First-principles data

Crystal; Space group; System; Theory; Remark; Result
orthorhombic AgCoCu; Imm2; 6 GPa; DFT (PBEsol); -; V/N 12.5 Å3/atom
Cd2GeSiO6; R3; +1.6% uniaxial strain along [0001]; r2SCAN meta-GGA; without LO-TO splitting; ω_max(Γ) 738 cm-1
tetragonal MgO4SnZn2; P-42m; -; GLLB-SC; doubtful; reciprocal of the direction-averaged inverse hole effective mass 2.035 mₑ
InAl4P2As3; R3m; -; LAK; -; reciprocal of the direction-averaged inverse hole effective mass 0.336 mₑ
monoclinic ordered WS0.75Se1.25; Cm; biaxial ε∥ = -1.5%, (100) plane; PBE+D3(BJ); -; "unit cell dimension a 25.84 Å; b 3.183 Å; lattice parameter c 5.512 Å; density ρ 9.196 g/cm3; mean nearest-neighbor separation 2.453 Å; distance from selenium to the closest atom in its first coordination shell 2.521 Å"
Li8PbO6; R-3; +6.75% shear strain between [1-100] and [0001]; DFT (PBEsol); -; "lowest optical phonon frequency at Γ (imaginary shown as negative) 164.4 cm-1; ε∞ (isotropic average) 3.704; direction-averaged n(0) 1.925"
zinc-blende aluminum phosphide; -; -; GFN1-xTB (tight binding); -; V/N 21.5 Å3/atom
trigonal Al2AsGaP2; P3m1; -; HSE06@PBE; -; calculated band gap 2.16 eV
rhombohedral CsPt2Te3; R-3m; -; LAK; -; heat of formation -0.78 eV/atom
GeTiO4; P-421m; on the lattice of GeSiO4; RPBE; -; conduction-band effective mass 1.23 mₑ
hexagonal CrMoS4; P-6m2; biaxial ε∥ = +2.4%, (0001) plane; SevenNet-0+D3(BJ) (machine-learned potential); without LO-TO splitting; ω_max(Γ) 419 cm-1
cubic As4Mg3Y2; P-43m; (001) biaxial strain, ε∥ = +1.5%, ε⊥ = 0; DFT-LDA; -; conduction-band effective mass 0.42 mₑ
monoclinic BiSbSeTe2; Cm; -; rev-vdW-DF2; -; V/N 33.1 Å3/atom
tetragonal ordered Sc0.5In0.5N; P4/mmm; sheared by +2.25% between the [100] and [001] axes; GW (G₀W₀@PBE); -; calculated band gap 1.09 eV
La2MnSnO6; C2/m; -; AM05; -; conduction-band effective mass 0.53 mₑ
orthorhombic GeO8Zr3; Cmmm; -; rigid-ion Morse (force field); without LO-TO splitting; ω_max(Γ) 961 cm-1